Calculated properties

With PBEsol, we obtain for scandium-doped HfO2 in the polar Pca2_1 phase, Sc on 6.25% of cation sites with compensating V_O on 1.56% of O sites (Hf30Sc2O63 SQS (one configuration), (111) film, in-plane strain +1% biaxial, single domain, long axis labelled 1, polarization axis labelled 3 with its sense taken from the fluorite parent) (remark: not checked against measurements) an elastic constant C44 of 82 GPa, an elastic constant C55 of 77 GPa and an elastic constant C66 of 114 GPa. Calculations on polar orthorhombic (Pca21) HfO2 with Zr on 25% of the cation sites (stress-free, one quasi-random Hf24Zr8O64 cell, single domain, axis 1 the long one and 3 along the polarization as counted from fluorite) with HSE06 (remark: not checked against measurements) yield an elastic constant C44 of 98 GPa, an elastic constant C55 of 91 GPa and an elastic constant C66 of 133 GPa.